Simulation summary

formula  theory  remark  result
cubic TiPtGe(110)/pyrochlore Lu2Sn2O7(110) junction  r2SCAN+rVV10 with HSE06 band edges  -  valence band offset (TiPtGe relative to Lu2Sn2O7) 3.54 eV; conduction band offset (TiPtGe relative to Lu2Sn2O7) 0.59 eV
ScSn/a-HfSiO4 interface  r2SCAN  a learned potential made the glass; this method failed a lab check: effective work function on HfO₂  WF_eff 3.765 eV
Cmcm BaPd(010) on I4/mcm Mo5Si3(110)  r2SCAN+rVV10  -  work of separation 1.90 J m⁻²; shortest interfacial contact distance 2.42 Å; interfacial contact potential -2.75 eV
Rh(001) on BaWO4(001) (scheelite structure)  r2SCAN+rVV10  this method failed a lab check: a work of adhesion's change between two substrates  work of separation 1.02 J m⁻²; work of adhesion W_ad (at most 2γ_metal) 1.02 J m⁻²; Young–Dupré contact angle 132 deg
Sr(111) on top of WSi2(001)  r2SCAN+rVV10  -  interface distance d_int 2.17 Å
R-3m RbNdSe2(10-14) on P4mm PbTiO3(100)  r2SCAN+rVV10  -  work of separation 0.77 J m⁻²; shortest interfacial contact distance 2.50 Å; potential step due to the interface dipole 0.23 eV
tetragonal AlInP2(100) [zincblende (110)]/cubic Xe(100) junction  r2SCAN+rVV10 with HSE06 band edges  -  valence band offset (AlInP2 relative to Xe) 2.59 eV; conduction band offset (AlInP2 relative to Xe) -2.19 eV
orthorhombic Cu2SnTe3(121) on trigonal La2O3(01-11)  r2SCAN+rVV10  this method failed a lab check: work of separation  work of separation 0.64 J m⁻²